Calculations on BaSrAl2 (Cmcm) with r2SCAN meta-GGA yield a unit-cell parameter a of 4.560 Å, a cell parameter along the b axis of 17.88 Å, a unit cell dimension c of 7.845 Å, a crystallographic density Dx of 2.896 g/cm^3, an avg. NN distance rNN of 3.070 Å and a closest atom–atom distance of 2.618 Å.
With GGA-PBEsol, we obtain for Co3AgCu3 (Cm) a unit-cell parameter a of 4.437 Å, a cell parameter along the b axis of 2.562 Å, a unit cell dimension c of 14.67 Å, a crystallographic density Dx of 9.516 g/cm^3, an avg. NN distance rNN of 2.486 Å and a mean Ag–neighbor distance (12 nearest neighbors) of 2.652 Å.